## VW (space group Pm-3m, No. 221), neutral W monovacancy (v_W), cell size N_atoms = 32
r2SCAN+D3(BJ) results
electronic density of states near the Fermi level (within about 0.4 eV): 0.869 states/eV per atom

## Sc8C2Bi3Pb (space group Amm2, No. 38)
DFT (PBEsol) results
remark: doubtful: it relaxed to a cell whose proportions differ from the given one's by over 8%
electronic density of states near the Fermi level (within about 0.4 eV): 0.673 states/eV per atom
energy of mixing ΔE_mix (reference states: Sc4CPb2 and Sc4CBi2, both in space group I4/mmm): -4.569 meV/atom

## LaCu2O4 (space group I41/a, No. 88), neutral La monovacancy (V_La), cell size N_atoms = 28
r2SCAN+D4 results
electronic density of states near the Fermi level (within about 0.4 eV): 0.247 states/eV per atom
spin polarization ratio near the Fermi energy: 30.95 %
M_tot per cell: 0.999 μ_B
maximum local spin moment: 0.154 μ_B

## Sc4IrCo2 (space group R-3m, No. 166), Al at the Co position (Al_Co), sublattice concentration 1/8
DFT (LDA) results
electronic density of states near the Fermi level (within about 0.4 eV): 0.616 states/eV per atom

## Sc4C2F3, P substituting for C in a sheet, 1 in 8
DFT (LDA) results
electronic density of states near the Fermi level (within about 0.4 eV): 0.312 states/eV per atom

## Ca4Y3ScTe8 (space group R-3m, No. 166), Zr at the Y position (Zr_Y), sublattice concentration 1/6
optB88-vdW results
electronic density of states near the Fermi level (within about 0.4 eV): 0.472 states/eV per atom

## Ni9Si2Sb (space group P4/mmm, No. 123)
DFT (r2SCAN) results
remark: doubtful: the average over energy may be far from the value at the Fermi level itself, and can even change the other way
electronic density of states near the Fermi level (within about 0.4 eV): 0.588 states/eV per atom

## ScHfTi2Sb2 (space group I4mm, No. 107), Ta at the Ti position (Ta_Ti), sublattice concentration 1/10
r2SCAN+D3(BJ) results
electronic density of states near the Fermi level (within about 0.4 eV): 0.713 states/eV per atom

## Sn4SbP2 (space group R-3m), In substituting for Sn (6-fold site), 1 in 16
DFT (r2SCAN) results
remark: doubtful
electronic density of states near the Fermi level (within about 0.4 eV): 0.345 states/eV per atom

## Ba2CoTaO6 (space group Fm-3m, No. 225), W at the Ta position (W_Ta), sublattice concentration 1/4
MGGAC results
electronic density of states near the Fermi level (within about 0.4 eV): 0.289 states/eV per atom
spin polarization ratio near the Fermi energy: -90.36 %
M_tot per cell: 15 μ_B
maximum local spin moment: 3.120 μ_B

## Mo6PtNi (space group P4/mmm), Nb substituting for Mo (next to 8 Mo and 4 Ni), 1 in 24
DFT (r2SCAN) results
electronic density of states near the Fermi level (within about 0.4 eV): 0.869 states/eV per atom

## Nb5B2P (space group Fmmm)
HSE12 results
electronic density of states near the Fermi level (within about 0.4 eV): 0.183 states/eV per atom

## Ir3PtAl4 (space group Pmmm, No. 47)
hybrid DFT (HSE06) results
electronic density of states near the Fermi level (within about 0.4 eV): 0.187 states/eV per atom

## CsCl-type CoSi (space group Pm-3m), Cu substituting for Co, 1 in 16
r2SCAN+rVV10 results
electronic density of states near the Fermi level (within about 0.4 eV): 0.466 states/eV per atom
spin polarization ratio near the Fermi energy: -58.25 %
M_tot per cell: 12.85 μ_B
maximum local spin moment: 0.984 μ_B

## Ga2NAs (space group Pmc21, No. 26), neutral antisite As on the Ga sublattice (As_Ga) (site 2 of 2), cell size N_atoms = 32
DFT (LDA) results
electronic density of states near the Fermi level (within about 0.4 eV): 0.041 states/eV per atom

## Ca4AuGa3 (space group Pmm2, No. 25), neutral antisite Au on the Ga sublattice (Au_Ga) (site 2 of 3), cell size N_atoms = 32
DFT (PBEsol) results
electronic density of states near the Fermi level (within about 0.4 eV): 0.673 states/eV per atom

## Sn2GeTeSe3 (space group Cm, No. 8)
DFT (PBEsol) results
electronic density of states near the Fermi level (within about 0.4 eV): 0.355 states/eV per atom
isotropic shear modulus μ (Hill approximation): 15.71 GPa
E_VRH: 42.36 GPa
maximum zone-centre phonon frequency ω_max of the modelled cell: 189.4 cm-1
energy of mixing ΔE_mix (reference states: Sn2GeTe4 and Sn2GeSe4, both in space group C2/m): 8.371 meV/atom
Poisson's ratio ν_H in the Hill approximation: 0.348

## Y4SbBi3 (space group P2/c, No. 13)
MS2 results
remark: doubtful
electronic density of states near the Fermi level (within about 0.4 eV): 0.148 states/eV per atom

## ScNiAl4 (space group P21/m, No. 11), Ga at the Al position (Ga_Al) (4-fold site), sublattice concentration 1/16
DFT (LDA) results
electronic density of states near the Fermi level (within about 0.4 eV): 0.336 states/eV per atom

## 4H-niobium(IV) selenide, Si at the Se position (Si_Se) (site 4 of 4), x_Si = 12.5%
MS-B86bl results
electronic density of states near the Fermi level (within about 0.4 eV): 0.611 states/eV per atom

## delta-Al3Ni2 (space group P-3m1, No. 164), Bi at the Ni position (Bi_Ni), sublattice concentration 1/12
AM05 results
electronic density of states near the Fermi level (within about 0.4 eV): 0.241 states/eV per atom

## YPt3As (space group I4mm, No. 107)
DFT (r2SCAN) results
electronic density of states near the Fermi level (within about 0.4 eV): 0.411 states/eV per atom

## Cr3Ir (space group Pm-3n), Mg substituting for Ir, 12.5% Mg
AM05 results
electronic density of states near the Fermi level (within about 0.4 eV): 1.268 states/eV per atom

## HgAuCu4Sb2S8 (space group Amm2, No. 38)
DFT (r2SCAN) results
electronic density of states near the Fermi level (within about 0.4 eV): 0.312 states/eV per atom
energy of mixing ΔE_mix (reference states: AuCu2SbS4 and HgCu2SbS4, both in space group I-42m): 5.226 meV/atom

## Zr3Ti2Ir3 (space group P63/mcm), Fe substituting for Ir, 8.33% Fe
DFT (PBEsol) results
electronic density of states near the Fermi level (within about 0.4 eV): 0.984 states/eV per atom

## HfCo6Si6 (space group P6/mmm, No. 191), Fe at the Co position (Fe_Co), x_Fe = 16.7%
v2-sregTM results
electronic density of states near the Fermi level (within about 0.4 eV): 0.601 states/eV per atom
spin polarization ratio near the Fermi energy: -15.97 %
M_tot per cell: 1.395 μ_B
maximum local spin moment: 1.022 μ_B

## L12 AuCu3 (space group Pm-3m, No. 221)
N12 results
electronic density of states near the Fermi level (within about 0.4 eV): 0.276 states/eV per atom

## La2MoO5 (space group I4/m, No. 87), Sb at the Mo position (Sb_Mo), sublattice concentration 1/4
DFT (PBEsol) results
electronic density of states near the Fermi level (within about 0.4 eV): 0.278 states/eV per atom
spin polarization ratio near the Fermi energy: -11.76 %
M_tot per cell: 0.973 μ_B
maximum local spin moment: 0.190 μ_B

## VSnS2Se2 (space group Pm, No. 6), Bi at the Sn position (Bi_Sn) (next to 1 S and 5 Se), x_Bi = 25%
BEEF-vdW results
electronic density of states near the Fermi level (within about 0.4 eV): 0.512 states/eV per atom
spin polarization ratio near the Fermi energy: 39.54 %
M_tot per cell: 2.361 μ_B
maximum local spin moment: 0.783 μ_B

## MnZnSnO4 (space group Imma), In substituting for Sn, 1 in 4
DFT (PBEsol) results
electronic density of states near the Fermi level (within about 0.4 eV): 0.204 states/eV per atom
M_tot per cell: 0.014 μ_B
maximum local spin moment: 3.902 μ_B

## VRu2Zn (space group Fm-3m), neutral V vacancy, 32-atom cell
r2SCAN+SOC results
electronic density of states near the Fermi level (within about 0.4 eV): 0.839 states/eV per atom

## Pt5S5Se4Te (space group P3m1, No. 156)
rev-vdW-DF2 results
electronic density of states near the Fermi level (within about 0.4 eV): 0.252 states/eV per atom